DFT results

Task: estimate the DFT (PBEsol) result for Ta2O5 (#65) (-3.6% equibiaxial strain in (001)).
Answer: d_max from Ta to its first coordination shell 2.117 Å and out-of-plane strain normal to (001) 0.406 %

Task: estimate the DFT (PBE) result for TaNbRu5Co (#71) (+1.5% [100] uniaxial strain).
Answer: d_max from Ta to its first coordination shell 2.771 Å and strain averaged over the two transverse directions -0.426 %

Task: estimate the DFT (PBEsol) result for VTaO4 (#65) (under 5 GPa pressure).
Answer: d_max from Ta to its first coordination shell 1.992 Å and (V − V_0)/V_0 -2.105 %

Q: What does DFT (PBEsol) give for ScTaH2 (#47) (+0.75% equibiaxial strain in (001))?
A: The d_max from Ta to its first coordination shell is 1.904 Å and the out-of-plane strain normal to (001) is -0.647 %.

Q: What does DFT (PBE) give for HfZr2Ta3N6 (#25) (+0.5% equibiaxial strain in (010))?
A: The d_max from Ta to its first coordination shell is 2.302 Å and the out-of-plane strain normal to (010) is -0.213 %.

Q: What does DFT (PBEsol) give for TaPtAl2 (#26) (-1% [001] uniaxial strain)?
A: The d_max from Ta to its first coordination shell is 2.917 Å and the strain averaged over the two transverse directions is 0.349 %.

Task: estimate the DFT (PBEsol) result for HfTa3 (Cmmm) (+1.5% uniaxial strain along [001]).
Answer: d_max from Ta to its first coordination shell 3.444 Å and strain averaged over the two transverse directions -0.487 %

Task: estimate the DFT (PBE) result for Ta2VNbO10 (#38) (under 20 GPa pressure).
Answer: d_max from Ta to its first coordination shell 1.982 Å and (V − V_0)/V_0 -18.06 %